First-principles data

[HSE06+D3(BJ)] hexagonal ditungsten trinitride, atomically thin sheet, 1-layer-thick film: work function = 7.45 eV
[HSEsol] CoTi3Zr3Se2 (#189): c33 = 263.4 GPa, c44 = 114.3 GPa, νH = 0.252
[HISS] Ga4Zn3Sr2Ge (#115), neutral Ge_Zn (5-fold site), calculated in a cell of 30 atoms: electronic density of states near the Fermi level (within about 0.4 eV) = 0.251 states/eV per atom
[HSE06] BiY6As2S3 (#2), neutral V_S (site 2 of 2), calculated in a cell of 36 atoms: electronic density of states near the Fermi level (within about 0.4 eV) = 0.302 states/eV per atom